Simulation summary

NiNbO$_2$F$_2$ (C2/c, monoclinic) was studied in DFT (r2SCAN), where its maximum local spin moment equals 1.080 Bohr magnetons.

Within DFT-PBEsol, NiCu2O4 (I41/a) is found to have a heat of formation of -0.60 eV per atom.

Within r2SCAN+D3(BJ), W$_3$MoSe$_3$Te$_5$ (Pm, monoclinic) (under uniaxial strain of -0.8% in the [010] direction) is found to have a mean atomic volume of 24.1 Å³ per atom.

LiAgGeO$_3$ (Pmm2, orthorhombic) (uniaxial ε_[001] = +1%, ε$_⊥$ = 0) was studied in vdW-DF-cx, where its computed E$_{gap}$ equals 0.62 eV.

Sc$_2$TaNbO$_8$ (I$\bar{4}$, tetragonal) (-2% (001) biaxial strain) was studied in PBE0, where its computed E$_{gap}$ equals 5.82 eV.

Ti$_2$CN (Pmm2, orthorhombic) was studied in DFT-PBEsol, where its density of electronic states g(E) within roughly 0.2 eV on either side of the Fermi level equals 0.752 states/eV per atom and its Fermi-surface average of v$_F$ equals 2.314 10⁵ m/s.

Within LAK, GeZrTi$_2$O$_8$ (Imm2, orthorhombic) (keeping the HfZrTi$_2$O$_8$ lattice) is found to have a computed E$_{gap}$ of 1.88 eV.

Within DFT-PBE, Cd$_3$Be$_3$SSe$_5$ (P3m1, trigonal) is found to have a Debye temperature (elastic) of 255.7 K.